Calculations on the gas-phase abstraction pathway from SiH2Cl2 + GeH3 to SiH2Cl + GeH3Cl with r2SCAN-D4//ωB97X-D3(BJ) (remark: the same calculation in ωB97M-V missed its lab check on activation energies) yield an activation enthalpy at 298 K relative to the separated reactants on the doublet surface of 76.5 kJ mol⁻¹.
With PBE0-D3(BJ)//ωB97X-D3(BJ), we obtain for the gas-phase protolysis GeH4 + HN(CH3)2 → GeH3N(CH3)2 + H2 (remark: the same calculation in ωB97M-V missed its lab check on activation energies) an enthalpy barrier at 298 K with respect to the free reactants on the singlet potential energy surface of 165.3 kJ mol⁻¹.
With PW6B95-D3(BJ)//ωB97X-D3(BJ), we obtain for the gas-phase protolysis MoH2(EtCp)2 + HCl → MoH2(EtCp)Cl + EtCpH (EtCpH: 1-ethylcyclopentadiene) (remark: the same calculation in ωB97M-V missed its lab check on activation energies; the saddle lies below the separated products) an enthalpy barrier at 298 K with respect to the free reactants on the singlet potential energy surface of 98.6 kJ mol⁻¹.
With PBE0-D3(BJ)//ωB97X-D3(BJ), we obtain for the silyl-transfer reaction WOCl4 + Si2Cl6 → WO(SiCl3)Cl3 + SiCl4 in the gas phase (remark: not checked against measurements) an enthalpy barrier at 298 K with respect to the free reactants on the singlet potential energy surface of 188.6 kJ mol⁻¹.
With r2SCAN-D4//ωB97X-D3(BJ), we obtain for the protolytic cleavage of a ligand from RuCl4 by HN(CH3)2 yielding Ru(N(CH3)2)Cl3 and HCl in the gas phase (remark: the same calculation in ωB97M-V missed its lab check on activation energies; a ground state's spin is unsure) an enthalpy barrier at 298 K with respect to the free reactants on the singlet potential energy surface of 3.5 kJ mol⁻¹.
With PBE0-D3(BJ)//ωB97X-D3(BJ), we obtain for the exchange reaction RuHF4(g) + SiH4(g) → RuH2F3(g) + SiH3F(g) (remark: not checked against measurements) a quartet-path enthalpy barrier at 298 K measured from the separated reactants of 38.9 kJ mol⁻¹.
With r2SCAN-D4//ωB97X-D3(BJ), we obtain for the gas-phase abstraction SiH3N(CH3)2 + O → SiH3N(CH2)(CH3) + OH (remark: the same calculation in ωB97M-V missed its lab check on activation energies) an activation enthalpy at 298 K relative to the separated reactants on the triplet surface of -48.5 kJ mol⁻¹.
With r2SCAN-D4//ωB97X-D3(BJ), we obtain for the protonolysis reaction Pt(CH3)2(CO)2(g) + CH3OH(g) → Pt(CH3O)(CH3)(CO)2(g) + CH4(g) (remark: the same calculation in ωB97M-V missed its lab check on activation energies) an enthalpy barrier at 298 K with respect to the free reactants on the singlet potential energy surface of 134.1 kJ mol⁻¹.
With r2SCAN-D4//ωB97X-D3(BJ), we obtain for the protonolysis reaction NbF5(g) + CH3CH2OH(g) → Nb(CH3CH2O)F4(g) + HF(g) (remark: the same calculation in ωB97M-V missed its lab check on activation energies; the saddle lies below the separated products) an enthalpy barrier at 298 K with respect to the free reactants on the singlet potential energy surface of -16.2 kJ mol⁻¹.
With PBE0-D3(BJ)//ωB97X-D3(BJ), we obtain for the gas-phase abstraction Al(N(CH3)2)3 + NH2 → Al(CH3NCH2)(N(CH3)2)2 + NH3 (remark: the same calculation in ωB97M-V missed its lab check on activation energies; the saddle lies below the separated products) an activation enthalpy at 298 K relative to the separated reactants on the doublet surface of -122.3 kJ mol⁻¹.
Calculations on the protonolysis reaction B(CH3)3(g) + N2H4(g) → B(CH3)2(NHNH2)(g) + CH4(g) with ωB97M-V//ωB97X-D3(BJ) (remark: this method missed its lab check on activation energies) yield an enthalpy barrier at 298 K with respect to the free reactants on the singlet potential energy surface of 83.2 kJ mol⁻¹.
With r2SCAN-D4//ωB97X-D3(BJ), we obtain for the gas-phase oxidative addition CuCp + SiH2Cl2 → Cu(SiH2Cl)CpCl (remark: the same calculation in ωB97M-V missed its lab check on activation energies) an enthalpy barrier at 298 K with respect to the free reactants on the singlet potential energy surface of -96.6 kJ mol⁻¹.